1. W2MoSe4Te2 (space group P3m1), +0.75% equibiaxial strain in (0001): LDA (remark: doubtful) me* 0.52 m0
2. Pt3MoSe6Te2 (space group Pmm2): r²SCAN+D3(BJ) mean density of states in a window of roughly ±0.4 eV centred on EF 0.570 states/eV per atom
3. Nb3Ni4 (space group I4/mmm), -1.5% equibiaxial strain in (110): r²SCAN ε⊥ (normal to the (110) plane) 1.359 %
4. Tl2Al2Se3Te (space group Pm): SevenNet-l3i5+D3(BJ) (machine-learned potential) lowest optical phonon frequency at Γ (imaginary shown as negative) 28.48 1/cm
5. MgHg3Se3Te (space group Pmm2): HSE06 (remark: doubtful: it includes the strain energy of another functional's geometry) E_f -0.33 eV/atom
6. Pd3Ni3Ag2AuSn6 (space group R3): optPBE-vdW mean density of states in a window of roughly ±0.4 eV centred on EF 0.369 states/eV per atom
7. Mg3VRh4 (space group R-3m): SevenNet-0 (machine-learned potential) E_f -0.53 eV/atom
8. MgPt4Ga3 (space group R-3m), at 8 GPa: PBEsol lattice parameter a 4.311 angstrom, cell parameter along the c axis 21.34 angstrom, mass density 14.71 g/cm3, mean nearest-neighbour (NN) spacing 2.548 angstrom, mean first-shell distance at the Pt site 2.743 angstrom
9. Cu2InGa4 (space group C2/m), -3% equibiaxial strain in (100): r²SCAN largest Ga–ligand distance in the first coordination shell 3.121 angstrom, ε⊥ (normal to the (100) plane) 3.018 %
10. KAlSe2O8 (space group P-3m1), at 8 gigapascals: r²SCAN calculated Eg 4.08 eV
11. Li6TaBiO8 (space group Fmm2), -3% uniaxial strain along [010], other dimensions held: r²SCAN+SOC calculated Eg 2.73 eV
12. Ti3Sn (space group Pm-3m), under biaxial strain of +2.4% in the (110) plane, other dimensions fixed: r²SCAN mean density of states in a window of roughly ±0.2 eV centred on EF 1.271 states/eV per atom, mean Fermi velocity ⟨vF⟩ 1.789 10⁵ m/s, E_strain 17.91 meV per atom, average in-plane normal stress (+ tensile, − compressive) 6.288 GPa
13. Ca2TiSe4 (space group Cmmm): SevenNet-l3i5 (machine-learned potential) lowest optical phonon frequency at Γ (imaginary shown as negative) -103.7 1/cm
14. Ba3PbO4 (space group Cmmm): TPSS hole effective mass mh* harmonically averaged over directions 0.718 m0
15. PbCd3S3Se (space group R3m), at 2 gigapascals: r²SCAN V/N 27.5 Å³ per atom
16. Cs2CdClI3 (space group Immm): BEEF-vdW E_f -1.47 eV/atom